DFT results

Crystal, System, Theory, Remark, "Electron-impact ionization rate coefficient (Maxwellian electrons, kT = 2 eV) [m³/s]", "Electron-impact ionization rate coefficient (Maxwellian electrons, kT = 3 eV) [m³/s]", "Electron-impact ionization rate coefficient (Maxwellian electrons, kT = 5 eV) [m³/s]", "Electron-impact ionization rate coefficient (Maxwellian electrons, kT = 10 eV) [m³/s]"
gaseous Rh(NMe2), name: (dimethylamido)rhodium, binary-encounter-Bethe (BEB) theory on Hartree-Fock orbitals with an ωB97M-V threshold, not checked against measurements; Hartree-Fock's electronic state may differ from DFT's, 9.5e-16, 5.2e-15, 2.6e-14, 1.1e-13
gaseous Ir(O)H2, name: dihydridooxoiridium, binary-encounter-Bethe (BEB) theory on Hartree-Fock orbitals with an ωB97M-V threshold, not checked against measurements; Hartree-Fock's electronic state may differ from DFT's, 1.4e-16, 1.2e-15, 8.7e-15, 4.8e-14
gaseous W(vinyl)Cl5, name: pentachloro(vinyl)tungsten, binary-encounter-Bethe (BEB) theory on Hartree-Fock orbitals with an ωB97M-V threshold, not checked against measurements; Hartree-Fock's electronic state may differ from DFT's, 3.6e-16, 3.6e-15, 2.7e-14, 1.5e-13
gaseous MoOCl(NMe2), name: chloro(dimethylamido)oxomolybdenum, binary-encounter-Bethe (BEB) theory on Hartree-Fock orbitals with an ωB97M-V threshold, not checked against measurements; Hartree-Fock's electronic state may differ from DFT's; a ground state's spin is unsure, 3.7e-16, 2.8e-15, 1.9e-14, 1e-13
gaseous C6H5F, name: fluorobenzene, binary-encounter-Bethe (BEB) theory on Hartree-Fock orbitals with an ωB97M-V threshold, not checked against measurements, 3.7e-16, 2.6e-15, 1.6e-14, 8.1e-14
gaseous NiF, name: nickel monofluoride, binary-encounter-Bethe (BEB) theory on Hartree-Fock orbitals with an ωB97M-V threshold, not checked against measurements; Hartree-Fock's electronic state may differ from DFT's, 1.3e-16, 8.9e-16, 5.2e-15, 2.6e-14
gaseous BCl(OH2), name: aquachloroboron, binary-encounter-Bethe (BEB) theory on Hartree-Fock orbitals with an ωB97M-V threshold, not checked against measurements, 1.2e-16, 1.1e-15, 8e-15, 4.5e-14
gaseous TaCl2Br3, name: tribromodichlorotantalum, binary-encounter-Bethe (BEB) theory on Hartree-Fock orbitals with an ωB97M-V threshold, not checked against measurements; Hartree-Fock's electronic state may differ from DFT's, 3.9e-16, 3.8e-15, 2.8e-14, 1.5e-13
gaseous SiCl3(NEtMe), name: trichloro(ethylmethylamino)silane, binary-encounter-Bethe (BEB) theory on Hartree-Fock orbitals with an ωB97M-V threshold, not checked against measurements, 3.5e-16, 3.2e-15, 2.3e-14, 1.3e-13
gaseous GeClBr, name: bromochlorogermylene, binary-encounter-Bethe (BEB) theory on Hartree-Fock orbitals with an ωB97M-V threshold, not checked against measurements, 3e-16, 2.6e-15, 1.7e-14, 8.3e-14
gaseous InF2I, name: difluoroiodoindium, binary-encounter-Bethe (BEB) theory on Hartree-Fock orbitals with an ωB97M-V threshold, not checked against measurements, 2.1e-16, 1.8e-15, 1.2e-14, 6.3e-14
gaseous SnF3Cl, name: chlorotrifluorotin, binary-encounter-Bethe (BEB) theory on Hartree-Fock orbitals with an ωB97M-V threshold, not checked against measurements, 3.9e-17, 5.4e-16, 5.4e-15, 3.9e-14
gaseous WCp(CO)(NO), name: carbonyl(cyclopentadienyl)(nitrosyl)tungsten, binary-encounter-Bethe (BEB) theory on Hartree-Fock orbitals with an ωB97M-V threshold, not checked against measurements; its ionization threshold is unsure; Hartree-Fock's electronic state may differ from DFT's; a ground state's spin is unsure, 1.4e-15, 7.4e-15, 3.6e-14, 1.6e-13
gaseous OsCp2, name: bis(cyclopentadienyl)osmium, binary-encounter-Bethe (BEB) theory on Hartree-Fock orbitals with an ωB97M-V threshold, not checked against measurements; Hartree-Fock's electronic state may differ from DFT's, 2.3e-15, 1.2e-14, 5.6e-14, 2.3e-13
gaseous YF3, name: yttrium trifluoride, binary-encounter-Bethe (BEB) theory on Hartree-Fock orbitals with an ωB97M-V threshold, not checked against measurements; Hartree-Fock's electronic state may differ from DFT's, 2.3e-17, 3.5e-16, 3.7e-15, 2.8e-14
gaseous GaMe2(CH2SiMe3), name: dimethyl(trimethylsilylmethyl)gallium, binary-encounter-Bethe (BEB) theory on Hartree-Fock orbitals with an ωB97M-V threshold, not checked against measurements, 5e-16, 4.2e-15, 2.9e-14, 1.6e-13
gaseous Ge(OH)(OtBu), name: (tert-butoxo)(hydroxo)germanium, binary-encounter-Bethe (BEB) theory on Hartree-Fock orbitals with an ωB97M-V threshold, not checked against measurements, 2.8e-16, 2.4e-15, 1.8e-14, 1e-13
gaseous GaMe3(AsH3), name: (arsine)trimethylgallium, binary-encounter-Bethe (BEB) theory on Hartree-Fock orbitals with an ωB97M-V threshold, not checked against measurements, 5.6e-16, 4.2e-15, 2.6e-14, 1.3e-13
gaseous FeCl2(CO), name: carbonyldichloroiron, binary-encounter-Bethe (BEB) theory on Hartree-Fock orbitals with an ωB97M-V threshold, not checked against measurements; Hartree-Fock's electronic state may differ from DFT's, 2.6e-16, 2.2e-15, 1.5e-14, 8e-14
gaseous IrI, name: iridium monoiodide, binary-encounter-Bethe (BEB) theory on Hartree-Fock orbitals with an ωB97M-V threshold, not checked against measurements; Hartree-Fock's electronic state may differ from DFT's, 7.5e-16, 4.9e-15, 2.5e-14, 1.1e-13
gaseous BMe2(CH2tBu), name: dimethyl(neopentyl)borane, binary-encounter-Bethe (BEB) theory on Hartree-Fock orbitals with an ωB97M-V threshold, not checked against measurements, 2.8e-16, 2.9e-15, 2.2e-14, 1.3e-13
gaseous Sn(SiH3), name: (silyl)tin, binary-encounter-Bethe (BEB) theory on Hartree-Fock orbitals with an ωB97M-V threshold, not checked against measurements, 1.3e-15, 6.6e-15, 2.8e-14, 1e-13
gaseous ScI, name: scandium monoiodide, binary-encounter-Bethe (BEB) theory on Hartree-Fock orbitals with an ωB97M-V threshold, not checked against measurements; Hartree-Fock's electronic state may differ from DFT's; a ground state's spin is unsure, 2e-15, 9e-15, 3.6e-14, 1.2e-13
gaseous Ta(NH2)2, name: diamidotantalum, binary-encounter-Bethe (BEB) theory on Hartree-Fock orbitals with an ωB97M-V threshold, not checked against measurements; Hartree-Fock's electronic state may differ from DFT's, 1.4e-15, 6.6e-15, 2.7e-14, 1e-13
gaseous Mg(EtCp), name: (ethylcyclopentadienyl)magnesium, binary-encounter-Bethe (BEB) theory on Hartree-Fock orbitals with an ωB97M-V threshold, not checked against measurements, 2.1e-15, 9.8e-15, 4.2e-14, 1.6e-13
gaseous SbCl5, name: antimony pentachloride, binary-encounter-Bethe (BEB) theory on Hartree-Fock orbitals with an ωB97M-V threshold, not checked against measurements, 2.2e-16, 2.5e-15, 2e-14, 1.2e-13
gaseous BFCl, name: chlorofluoroboron, binary-encounter-Bethe (BEB) theory on Hartree-Fock orbitals with an ωB97M-V threshold, not checked against measurements, 1.2e-16, 9.2e-16, 6.2e-15, 3.4e-14
gaseous LaMe2(OH), name: hydroxodimethyllanthanum, binary-encounter-Bethe (BEB) theory on Hartree-Fock orbitals with an ωB97M-V threshold, not checked against measurements; Hartree-Fock's electronic state may differ from DFT's, 8.2e-16, 5e-15, 2.6e-14, 1.1e-13
gaseous Se(CF3)2, name: bis(trifluoromethyl)selenium, binary-encounter-Bethe (BEB) theory on Hartree-Fock orbitals with an ωB97M-V threshold, not checked against measurements, 1.2e-16, 1.1e-15, 7.8e-15, 5e-14
gaseous Co(SiH3), name: (silyl)cobalt, binary-encounter-Bethe (BEB) theory on Hartree-Fock orbitals with an ωB97M-V threshold, not checked against measurements; Hartree-Fock's electronic state may differ from DFT's, 5.6e-16, 3.4e-15, 1.7e-14, 7.2e-14
gaseous Ta(vinyl)Cl4, name: tetrachloro(vinyl)tantalum, binary-encounter-Bethe (BEB) theory on Hartree-Fock orbitals with an ωB97M-V threshold, not checked against measurements; Hartree-Fock's electronic state may differ from DFT's, 2.9e-16, 3e-15, 2.3e-14, 1.3e-13
gaseous AlCl(AsH3), name: (arsine)chloroaluminium, binary-encounter-Bethe (BEB) theory on Hartree-Fock orbitals with an ωB97M-V threshold, not checked against measurements, 6.9e-16, 4.5e-15, 2.4e-14, 1.1e-13